Computed values

crystal & case & theory & remark & result \\
\hline
N in an interstice of the coincidence-type interphase boundary between (110)-oriented tetragonal MoSi$_2$ and (0001)-oriented, Ta-terminated WC-type TaN & one solute atom per 0.71 nm², matched at 4:9 surface cells, rotated by 0.1°, TaN strained by 2.8% and 2.5% & DFT (PBEsol) & not checked against measurements; an idealized interface, with no sites tried inside the TaN & minimum segregation energy over all sites, referenced to an interstitial site in bulk MoSi$_2$ (negative = attractive) -4.16 eV \\
interstitial N at the tetragonal MoSi$_2$(110)/Ti-terminated TiN(111) interface & one solute atom per 0.71 nm², matched at 4:9 surface cells, rotated by 0.1°, TiN strained by 0.9% and 0.6% & RPBE & not checked against measurements; an idealized interface, with no sites tried inside the TiN & minimum segregation energy over all sites, referenced to an interstitial site in bulk MoSi$_2$ (negative = attractive) -3.37 eV \\
interstitial F at the (103)[010] symmetric tilt grain boundary in C11b MoSi2 & most stable interstitial site, one solute atom per 0.99 nm² & DFT (r2SCAN) & not checked against measurements & segregation energy relative to an interstitial site in bulk MoSi$_2$ (negative = favourable) -1.62 eV \\
interstitial C at the coincidence interface of tetragonal MoSi2(110) with two sheets of graphene & most stable interstitial site, one solute atom per 0.71 nm², matched at 4:13 surface cells, rotated by 13.9°, graphene strained by 2.1% and 1.8% & r2SCAN+rVV10 & not checked against measurements; an idealized interface, with no sites tried inside the graphene & segregation energy relative to an interstitial site in bulk MoSi$_2$ (negative = favourable) -4.03 eV \\
interstitial N at the coincidence interface of tetragonal MoSi2(110) with Ru(0001) & most stable interstitial site, one solute atom per 1.24 nm², matched at 7:19 surface cells, rotated by 4.2°, Ru strained by 1.6% and 1.3% & DFT (r2SCAN) & not checked against measurements; an idealized interface, with no sites tried inside the Ru & segregation energy relative to an interstitial site in bulk MoSi$_2$ (negative = favourable) -2.54 eV \\